Calculated properties

| formula | space group | case | method | remark | mean electron effective mass [electron masses] | lab value |
|---|---|---|---|---|---|---|
| monoclinic LuAuSSe | C2/m, no. 12 | - | DFT-PBEsol | - | 0.14 | - |
| monoclinic C5H11NO2 | P21/c, no. 14 | at p = 6 GPa | r²SCAN+D3(BJ)-ATM | doubtful | 3.79 | - |
| monoclinic NaO2I | C2/c, no. 15 | - | DFT-PBEsol | - | 0.55 | - |
| orthorhombic BaSr3O3 | Imm2, no. 44 | - | BEEF-vdW | doubtful | 0.32 | - |
| calcite-type InBO3 | - | +1% strain applied along the [1-100] axis | DFT-PBEsol | - | 0.44 | - |
| rhombohedral Mg2ZrGeO6 | R3, no. 146 | - | HLE17 | - | 1.15 | - |
| cubic Sc2GeTe4 | Fd-3m, no. 227 | - | DFT-PBEsol | doubtful | 0.48 | - |
| tetragonal ordered Zr0.5Ti0.5O2 | P-421m, no. 113 | +1% strain applied along the [001] axis | r²SCAN+rVV10 | doubtful | 4.74 | - |
| orthorhombic BiInO3 | Pna21, no. 33 | -1.6% strain applied along the [010] axis | DFT-PBEsol | - | 0.91 | - |
| orthorhombic PbHfO3 | Amm2, no. 38 | at the lattice parameters of PbTiO3 | DFT-r2SCAN | - | 0.30 | - |
| tetragonal YScAl2N4 | I-4m2, no. 119 | - | SCAN | doubtful | 0.39 | - |
| SrCaF4 | P4/mmm | - | DFT-HSE06 | - | 0.55 | - |
| triclinic C8H9NOS | P-1, no. 2 | at p = 3 GPa | r²SCAN+D3(BJ) | doubtful | 2.59 | - |
| monoclinic C6FI2N3O6 | C2, no. 5 | - | HSE06+D3(BJ) | doubtful | 4.21 | - |
| trigonal ordered CuGa0.5Al0.5O2 | P-3m1, no. 164 | (0001)-plane biaxial strain: +0.8% | revTPSS | - | 0.52 | - |
| PbIn2Te4 | I422 | - | SCAN | - | 0.15 | - |
| trigonal CsPdO6Cl | P312, no. 149 | - | DFT-r2SCAN | - | 2.31 | - |
| cubic SnHg3S4 | P-43m, no. 215 | (001)-plane biaxial strain: +1% | v2-sregTM | - | 0.31 | - |
| CsLuCl2Br2 | R3m | at 2 GPa | DFT-r2SCAN | doubtful | 1.57 | - |
| C10H12O8 | P-1 | at 1 GPa | rVV10 | doubtful | 4.48 | - |
| tetragonal CaMgPb2P4 | I-4, no. 82 | - | EV93 | - | 0.20 | - |
| monoclinic C26H16O2 | P21/c, no. 14 | at p = 1.5 GPa | r²SCAN+D3(BJ) | - | 1.16 | - |
| orthorhombic CdTiO3 | Pnma, no. 62 | -0.8% strain applied along the [001] axis | DFT-PBEsol | doubtful | 0.82 | - |
| tetragonal NaCu2VS4 | P-42m, no. 111 | +2.4% strain applied along the [110] axis | DFT-HSE06 | - | 2.77 | - |
| tetragonal C2HgN2 | I-42d, no. 122 | - | EV93 | - | 1.53 | - |
| rhombohedral BaSiO3 | R-3m, no. 166 | (0001)-plane biaxial strain: +1.5% | DFT-r2SCAN | - | 0.41 | - |
| trigonal Ba3ZrTi2O9 | P-3m1, no. 164 | - | AM05 | - | 0.57 | - |
| orthorhombic CuC2N3 | Cmcm, no. 63 | +1.2% [001]/[100] shear strain | HSE06+D3(BJ) | - | 0.38 | - |
| cubic LiGaC4N4 | P-43m, no. 215 | - | DFT-HSE06 | - | 2.00 | - |
| orthorhombic PbTi2SnO6 | Amm2, no. 38 | - | mBJ | doubtful | 1.56 | - |
| rhombohedral ordered NaTa0.5Nb0.5O3 | R3, no. 146 | - | DFT-HSE06 | - | 0.69 | - |
| monoclinic SiO2 | Cc, no. 9 | +1.5% equibiaxial strain in (001), other strain components zero | DFT-r2SCAN | - | 0.56 | SiO2 (amorphous): electron mass = 0.5 m_e (film, tunnelling effective mass, thermally grown thin oxide, Fowler-Nordheim tunnelling) |